| Compound | Symmetry | Case | Functional | Remark | Result |
|---|---|---|---|---|---|
| ruthenium | P6₃/mmc, #194 | free-standing (0001) slab, 2.35 nm thick,, 11 atomic layers | PBEsol on rescaled r2SCAN geometries | - | density of states at the Fermi level 0.854 states/(eV atom) |
| pair of neutral Li and Sc atoms in vacuum | - | lowest electronic state found, spin-unrestricted | scalar-relativistic LDA | unlike r2SCAN's | difference between the numbers of majority- and minority-spin electrons at 0.15 Å 2 |
| α-cristobalite SiO2(101) with 4.9 single silanols per nm² | - | etch step (*O)TiF3 + HF(g) + H2O(g) → *OH + H2O(g) + TiF4(g) (HF breaking the last Ti-O back bond, with H2O as the proton's relay; once the site has reacted with 2 HF; Ti in place of the reacting Si atom; the site also has a dative bond to *OH), 1.63 nm² cell | r2SCAN+rVV10 | this method missed its lab check on barriers; a higher saddle may lie on the way; the saddle covers only a later part of the step | activation barrier (from an intermediate) 0.64 eV; transition-state energy minus the sum of the isolated reactant energies -0.85 eV; max(E_later − E_earlier) over all pairs of states on the reaction pathway, desorption included 1.87 eV |
| SiCO glass without hydrogen (carbon content 9 at.%, represented by Si₄₂C₁₀O₆₄) | - | reaction Si-O + H2 → Si-H + H-O of one molecule with one Si-O bond, at one 1.61 Å bond picked as typical, with the attacked Si bonded to 4 O, and the leaving O to 2 Si at an angle of 129° to the bond | r2SCAN on r2SCAN+rVV10 geometries | the same calculation in r2SCAN+rVV10 missed its lab check on reaction energies; the glass is a bond-switching model; the attacked bond doesn't fully break | energy of the product minus that of the free molecule plus the empty glass 1.56 eV |
| reduced-density amorphous InGaZnO₄ (ρ = 4.75 g cm⁻³) | - | 24 In atoms, defect-free, quenched sample 7 | r²SCAN | not checked against measurements; a learned potential made the glass | initial-state ΔBE(In 1s), avg. of the 17 atoms bonded to 5 O vs. avg. of all In -0.04 eV; initial-state ΔBE(In 1s), avg. of the 5 atoms bonded to 6 O vs. avg. of all In -0.01 eV |
| gas-phase electron-impact dissociative ionization e + WO₂(NH₂)₂ → WO₂(NH₂)⁺ + NH₂ + 2e | - | - | PBE0-D3(BJ)//ωB97X-D3(BJ) | not checked against measurements | thermochemical threshold Eth(0 K) 12.91 eV |
| silicon-I | - | Ge–N defect pair (Ge_Si–Nᵢ), charge 0, spin 1/2, about Cs symmetry, nucleus: Si with 4 Si at 2.36 to 2.45 Å, 5.67 Å from the atom with the most spin | r2SCAN on HSE06 geometries | - | Voronoi spin population of the atom 0.061 electrons |
| substitutional F at the O site in a-InGaZnO with In:Ga:Zn = 2:1:3 | - | charge -1, as a fluoride ion, with two electrons trapped near it, with F bonded to Ga at 1.90 Å, Zn at 2.05 Å, Zn at 2.25 Å | r²SCAN | a learned potential made the glass; in a larger cell the conduction band may take its electrons | highest local vibrational mode frequency of the defect (harmonic, frozen host) 430 cm^-1; Bader charge q_Bader of that F -0.79 e |
| amorphous HfO2 with 6.7 OH per nm² | - | C6H6 adsorbed, 1.19 nm² cell | r2SCAN+rVV10 | one patch of a glass that a learned potential made | d(C_ads–H_surf), shortest 2.27 Å; Bader charge of the adsorbate 0.02 e |
| beta-silicon nitride | P6₃/m, #176 | H–H defect pair (Hᵢ–Hᵢ), in its lowest form at each charge | DD-r2SCAN | the pair may not be bound; not checked against measurements | lowest principal value of the elastic dipole tensor for q = -2, EF = E_VBM (positive = expansive) 5.9 eV; elastic dipole tensor, middle principal component, q = -2, EF at VBM, positive if the defect expands the lattice 13.8 eV; largest elastic dipole eigenvalue at charge -2, Fermi energy at the valence-band maximum (positive if the lattice expands) 19.3 eV |
| gas-phase dissociative ionization e⁻ + GaMe(vinyl) → GaMe⁺ + C2H3 + 2 e⁻ | - | - | r2SCAN-D4//ωB97X-D3(BJ) | not checked against measurements | thermochemical threshold Eth(0 K) 9.48 eV |
| the first intermediate in the aqueous cleavage of the Si-O bond of Si(CH3)(OH)2-OSiH3 (a cluster model of a low-k organosilicate) by H2F3⁻ | - | 3 further explicit waters, etchant at 1 mol/L, associative path; at this point: adduct | ωB97M-V/SMD//B3LYP-D4 | - | Si-O WBO (bond to leaving group) 0.69; IAO atomic charge at the Si centre 1.83 e; charge of the departing O atom in the intrinsic atomic orbital basis -1.02 e; Wiberg bond index of the newly formed Si–F bond 0.49 |